First-principles data

BEEF-vdW on rev-vdW-DF2 geometries predicts that an ordered monolayer of the alcohol C4H10O (R-OH → RO* + ½ H2, R = butyl) on bare Co(0001) (3.81 molecules per nm², 1 per cell) (remark: not checked against measurements) has a ΔE_rxn per molecule (vs uncoated surface + gas, negative if favourable) of -0.72 eV and a surface work function prior to functionalisation of 5.13 eV.
rev-vdW-DF2 predicts that an ordered monolayer of the amine C8H19N (R-NH2 → RNH2*, R = octyl) on bare Mo(110) (4.77 molecules per nm², 1 per cell) (remark: not checked against measurements) has a ΔE_rxn per molecule (vs uncoated surface + gas, negative if favourable) of -1.61 eV, an energy change per unit area on reaction of the gas with the uncoated surface (negative if energy is released) of -7.7 eV/nm² and a surface work function prior to functionalisation of 4.83 eV.
BEEF-vdW on rev-vdW-DF2 geometries gives an ordered monolayer of the phosphonic acid C12H27O3P (R-PO(OH)2 → RPO3* + H2, R = dodecyl) on (111) face of bare gold (grafting density 4.58 molecules/nm², 1 per simulation cell) (remark: not checked against measurements; without the herringbone reconstruction) a ΔE_rxn per molecule (vs uncoated surface + gas, negative if favourable) of 1.07 eV and a surface work function prior to functionalisation of 5.34 eV.
r2SCAN+rVV10 on rev-vdW-DF2 geometries predicts that an ordered monolayer of the phosphonic acid C11H25O4P (R-PO(OH)2 → RPO3H* + H*, R = 11-hydroxyundecyl, H* on a surface anion) on bare anatase TiO2(101) (2.58 molecules per nm², 1 per cell) (remark: not checked against measurements) has a ΔE_rxn per molecule (vs uncoated surface + gas, negative if favourable) of -3.42 eV.
optB88-vdW on rev-vdW-DF2 geometries predicts that an ordered monolayer of the amine C18H39N (R-NH2 → RNH2*, R = octadecyl) on (111) face of bare copper (grafting density 4.55 molecules/nm², 1 per simulation cell) (remark: not checked against measurements) has a ΔE_rxn per molecule (vs uncoated surface + gas, negative if favourable) of -2.65 eV.
optB88-vdW on rev-vdW-DF2 geometries predicts that an ordered monolayer of the carboxylic acid C13H10O2 (R-COOH → RCOO* + H*, R = biphenyl-4-yl, H* on a surface anion) on WO3(001) (monoclinic, clean surface) (grafting density 3.69 molecules/nm², 2 per simulation cell) (remark: not checked against measurements; protons moved, so the layer isn't quite the equation's product) has a ΔE_rxn per molecule (vs uncoated surface + gas, negative if favourable) of -2.28 eV.
optB88-vdW on rev-vdW-DF2 geometries gives an ordered monolayer of the silanetriol C2H8O3Si (O-H* + R-Si(OH)3 → O-Si(OH)2R* + H2O, R = ethyl) on surface-hydroxylated alpha-Al2O3(0001) with bridged OH groups at an areal density of 15.3 nm⁻² (grafting density 3.41 molecules/nm², 2 per simulation cell) (remark: not checked against measurements; the silanes aren't cross-linked) a ΔE_rxn per molecule (vs uncoated surface + gas, negative if favourable) of -0.82 eV.
BEEF-vdW on rev-vdW-DF2 geometries gives an ordered monolayer of the alcohol C12H26O (R-OH → RO* + H*, R = dodecyl, H* on a surface anion) on bare (111)-oriented Cu2O surface (grafting density 3.23 molecules/nm², 1 per simulation cell) (remark: not checked against measurements; a non-stoichiometric surface may be more stable; protons moved, so the layer isn't quite the equation's product; includes a rearrangement of the surface) a ΔE_rxn per molecule (vs uncoated surface + gas, negative if favourable) of -1.80 eV.